Computed values

| compound | symmetry | case | theory | remark | result |
|---|---|---|---|---|---|
| vesignieite (BaH2Cu3V2O10) | C2/m | - | TPSSh | not the ground state; doubtful | calculated widest gap near the Fermi level 1.659 eV |
| Al2CO (aluminium monoxycarbide) | I-42d | (110)-oriented surface, 4.7 Å film | HSEsol | - | calculated smallest direct gap 1.664 eV |
| RuCu3Zn4 | P4/mmm | neutral Ru vacancy, 32-atom cell | HISS | - | density of states within about 0.4 eV of the Fermi level 0.257 states/eV per atom |
| MnIr7 | I4/mmm | neutral manganese monovacancy (VMn), 32-atom cell, Ir-rich | DFT-PBEsol | - | defect formation energy 1.83 eV |